Task: estimate the hybrid DFT (HSE06) result for hydrogen interstitial defect in a-Ga-Zn-O, Ga/Zn = 1/5 (mean over sites) (remark: a learned potential made the glass; probably too shallow; leaves out levels buried in the valence band, so may be too shallow).
Answer: position of the filled H Kohn–Sham state relative to the CBM at charge -1 -2.06 eV

Task: estimate the HSE06 on r2SCAN geometries result for an In atom (bonded to 5 O; 1.90 Å from the defect) at an O vacancy (charge +2; the missing O was bonded to 2 In and 1 Zn; nearest metals In at 1.9 Å, In at 2.3 Å, Zn at 2.4 Å, Ga at 3.4 Å and Ga at 3.5 Å) in amorphous form of InGaZnO₄ (remark: such values missed their lab check, which had only other elements; a learned potential made the glass; includes a lasting rearrangement of the glass).
Answer: ¹¹⁵In quadrupolar coupling constant C_Q -395 MHz

Task: estimate the ωB97X-D3(BJ) result for the transition state for the gas-phase silylation reaction InCl₃ + Si₂H₆ → In(SiH₃)Cl₂ + SiH₃Cl (singlet path).
Answer: breaking In–Cl bond length 2.47 Å, Mayer bond order for the In-Cl bond being cleaved 0.54, scissile Si–Si bond length 2.66 Å, Si-Si Mayer bond order (breaking bond) 0.54, length of the forming In–Si bond 2.66 Å and MBO(In···Si) for the bond being formed 0.52

Q: What does optB88-vdW//r2SCAN+rVV10 give for the reaction O-H* + Ru(cymene)(chd) → O-Ru(cymene)(chd·H)* (Ru(cymene)(chd) = (1,3-cyclohexadiene)(p-cymene)ruthenium) at a full inhibitor layer of (dimethylamino)trimethylsilane (bound by SiMe3(NMe2) + H* → SiC3H9* + C2H7N; 2.8 per nm²), less one molecule per cell, on amorphous SiO₂ surface bearing 4.1 OH groups per nm² (1.45 nm² cell) (remark: not checked against measurements; one patch of a glass that a learned potential made; the slab has a lower form)?
A: The reaction energy before product desorption, relative to the separated reactants is -0.44 eV.

Q: What does DFT (r2SCAN) give for an O atom (bonded to 3 In; 2.72 Å from the defect) at an O vacancy (charge +2; the missing O was bonded to 3 In and 1 Zn; nearest metals Zn at 2.5 Å, In at 2.6 Å, In at 2.7 Å, In at 2.7 Å and In at 3.0 Å) in amorphous InZnO_x (In/Zn = 5/1) (remark: such values missed their lab check; a learned potential made the glass)?
A: The ¹⁷O quadrupole coupling constant (C_Q) is 4.24 MHz and the η_Q is 0.68.

Q: What does RPBE ΔSCF on r2SCAN+rVV10 geometries give for a Cl atom (in ClMoO2; bonded to Mo) of the adsorbed product of the step MoO2Cl2 → MoO2Cl* + Cl* on pristine Cu(111) (coverage 1.14 per nm²) (remark: not checked against measurements; the product may have lower forms)?
A: The ΔBE(Cl 2p3/2) vs. Cl bonded to Mo in MoO₂Cl₂(g) (adsorbate-free surface work function Φ added) is -3.28 eV.

Task: estimate the r2SCAN+rVV10 result for antipolar o-HfO₂ (Pbca) with 3.12% Mg cation substitution compensated by 1.56% vacancies on the O sublattice (clamped to the polar phase's (111) plane at -1% biaxial strain, in its own lowest orientation, one quasi-random Hf31MgO63 cell).
Answer: volume/cation 32.64 Å3 and half the trace of the in-plane stress tensor (tensile positive) -2.7 GPa

Q: What does ωB97M-V//ωB97X-D3(BJ) give for the gas-phase ion-pair formation e⁻ + Si(nBu)Cl3 → Si(nBu)Cl2⁺ + Cl⁻ + e⁻ (remark: not checked against measurements)?
A: The thermodynamic threshold energy at 0 K is 7.93 eV.